Computed values

Within r2SCAN meta-GGA, an O atom (bonded to 1 In and 3 Zn; to 1 In and 2 Zn without the defect; 2.77 Å from the defect) at an O vacancy holding one H (charge +1; as H on metal; the missing O was bonded to 1 In and 3 Zn; nearest metals Zn at 1.8 Å, Zn at 2.0 Å, In at 2.4 Å, Zn at 2.5 Å and Zn at 3.0 Å) in a-In-Zn-O (cation ratio In:Zn = 1:3) (remark: such values missed their lab check; a learned potential made the glass; the sign means little, as η is near 1) is found to have a ¹⁷O quadrupolar coupling constant C_Q of 2.95 MHz and an EFG tensor asymmetry of 0.95. Within LAK on r2SCAN geometries, an O atom (bonded to 2 Ga and 1 Zn at 1.83 to 1.95 Å) (the 2nd highest in coupling of 4 such) in amorphous Ga-Zn oxide (Ga:Zn = 2:1) (defect-free, quenched sample 6) (remark: such values missed their lab check; a learned potential made the glass) is found to have a ¹⁷O quadrupolar coupling constant C_Q of 5.06 MHz. Within r2SCAN with semicore states, an O atom (bonded to 1 In and 3 Ga at 1.82 to 2.28 Å) in amorphous In-Ga oxide (In:Ga = 1:5) (defect-free, quenched sample 7) (remark: such values missed their lab check; a learned potential made the glass; the sign means little, as η is near 1) is found to have a ¹⁷O quadrupolar coupling constant C_Q of 4.29 MHz. Within HSE06 on r2SCAN geometries, an O atom (bonded to 3 In and 1 Zn; 2.87 Å from the defect) at interstitial H (charge -1; as H on metal; nearest metals Zn at 1.7 Å, In at 2.1 Å, In at 2.2 Å, In at 3.0 Å and In at 3.0 Å) in a-In-Zn-O (cation ratio In:Zn = 2:1) (remark: such values missed their lab check; a learned potential made the glass; usually not the lowest form at this charge) is found to have a ¹⁷O quadrupolar coupling constant C_Q of -1.96 MHz. An O atom (bonded to 2 In and 2 Ga; 2.61 Å from the defect) at an O vacancy (charge 0; the missing O was bonded to 3 In; nearest metals In at 1.7 Å, In at 2.1 Å, In at 2.5 Å, In at 3.1 Å and In at 3.1 Å) in amorphous In-Ga-Zn-O (In:Ga:Zn = 4:1:1) was studied in HSE06 on r2SCAN geometries (remark: such values missed their lab check; a learned potential made the glass; it may ionize in a larger cell), where its ¹⁷O quadrupolar coupling constant C_Q equals -3.74 MHz. An O atom (bonded to 3 Ga; 2.91 Å from the defect) at an O vacancy holding one H (charge +1; as H on metal; the missing O was bonded to 2 Ga and 1 Zn; nearest metals Zn at 1.6 Å, Ga at 1.7 Å, Ga at 3.1 Å, Ga at 3.1 Å and Ga at 3.3 Å) in amorphous In-Ga-Zn oxide (In:Ga:Zn = 1:4:1) was studied in HSE06 on r2SCAN geometries (remark: such values missed their lab check; a learned potential made the glass), where its ¹⁷O quadrupolar coupling constant C_Q equals 5.69 MHz. An O atom (bonded to 1 Ga and 3 Zn; 3.85 Å from the defect) at interstitial H (charge +1; as a hydroxyl; nearest metals Zn at 2.5 Å, Zn at 2.5 Å, Zn at 2.6 Å, Zn at 2.8 Å and Zn at 2.9 Å) in a-Ga-Zn-O (cation ratio Ga:Zn = 1:5) was studied in LAK on r2SCAN geometries (remark: such values missed their lab check; a learned potential made the glass; includes a lasting rearrangement of the glass; the sign means little, as η is near 1), where its ¹⁷O quadrupolar coupling constant C_Q equals 2.94 MHz. An O atom (bonded to 4 In at 2.14 to 2.39 Å) in amorphous In2O3 (defect-free, quenched sample 5) was studied in r2SCAN with semicore states (remark: such values missed their lab check; a learned potential made the glass), where its ¹⁷O quadrupolar coupling constant C_Q equals 2.45 MHz. An O atom (bonded to 2 In and 1 Ga at 1.80 to 2.25 Å) in a-In-Ga-O (cation ratio In:Ga = 1:2) (non-defective cell, melt-quench realization 6) was studied in r2SCAN with semicore states (remark: such values missed their lab check; a learned potential made the glass), where its ¹⁷O quadrupolar coupling constant C_Q equals 4.50 MHz. An O atom (bonded to 1 In and 3 Zn; 3.32 Å from the defect) at an O vacancy (charge +2; the missing O was bonded to 2 In and 2 Zn; nearest metals In at 2.1 Å, In at 2.2 Å, Zn at 2.4 Å, Zn at 2.7 Å and Zn at 3.3 Å) in a-In-Zn-O (cation ratio In:Zn = 1:1) was studied in r2SCAN meta-GGA (remark: such values missed their lab check; a learned potential made the glass), where its ¹⁷O quadrupolar coupling constant C_Q equals 2.98 MHz and its EFG tensor asymmetry equals 0.56. An O atom (bonded to 1 In and 2 Ga; 2.89 Å from the defect) at an O vacancy holding one H (charge +1; as H on metal; the missing O was bonded to 1 In, 1 Ga and 1 Zn; nearest metals Ga at 1.8 Å, Zn at 2.3 Å, In at 2.6 Å, Ga at 3.2 Å and Zn at 3.3 Å) in amorphous In-Ga-Zn oxide (In:Ga:Zn = 1:2:1) was studied in LAK on r2SCAN geometries (remark: such values missed their lab check; a learned potential made the glass), where its ¹⁷O quadrupolar coupling constant C_Q equals 5.67 MHz. Within r2SCAN meta-GGA, an O atom (bonded to 1 Ga and 3 Zn; 2.87 Å from the defect) at interstitial H (charge +1; as a hydroxyl; nearest metals Zn at 2.5 Å, Zn at 2.5 Å, Zn at 2.5 Å, Zn at 2.8 Å and Zn at 2.8 Å) in a-Ga-Zn-O (cation ratio Ga:Zn = 1:2) (remark: such values missed their lab check; a learned potential made the glass) is found to have a ¹⁷O quadrupolar coupling constant C_Q of 2.48 MHz and an EFG tensor asymmetry of 0.79.